Computed values

| Crystal | Symmetry | System | Theory | Result |
|---|---|---|---|---|
| ordered CaMgAu₂Al₀.₅Ga₀.₅ | C222 | -4.5% biaxial strain in the (010) plane, other dimensions held | r2SCAN | min. optical phonon freq. at Γ (imag. as negative) 31.02 cm-1 |
| Ta2Ru3C2N3 | P3m1 | - | SevenNet-l3i5 (machine-learned potential) | min. optical phonon freq. at Γ (imag. as negative) -86.35 cm-1 |
| LuCo₂Ge₂ | I4/mmm | +3% uniaxial strain along [001] | PBEsol | min. optical phonon freq. at Γ (imag. as negative) 101.3 cm-1 |
| ordered Ca₀.₂₅Sr₀.₇₅S | P4/mmm | -1.5% biaxial strain in the (100) plane | r2SCAN | min. optical phonon freq. at Γ (imag. as negative) 63.11 cm-1; orientationally averaged electronic relative permittivity ε_r,∞ 4.388; n_avg (long-wavelength limit, mean over directions) 2.095 |
| Cs₂KCuF₆ | Fm3̄m | -2.4% biaxial strain in the (111) plane, other dimensions held | HSE12 | min. optical phonon freq. at Γ (imag. as negative) 68.87 cm-1 |
| CdNbPt₂ | P4/mmm | - | PET-OMAD-S (machine-learned potential) | min. optical phonon freq. at Γ (imag. as negative) 83.73 cm-1 |
| chalcopyrite copper indium sulfide | I4̄2d | - | PBEsol | min. optical phonon freq. at Γ (imag. as negative) 72.32 cm-1 |
| B₂Al₂N₃As | Cmm2 | - | MACE-MPA-0 (machine-learned potential) | min. optical phonon freq. at Γ (imag. as negative) -149.3 cm-1 |